| crystal | symmetry | functional | magnetic moment on the plutonium atom [μB] |
|---|---|---|---|
| plutonium(IV) selenite | #14 | r2SCAN | 3.57 |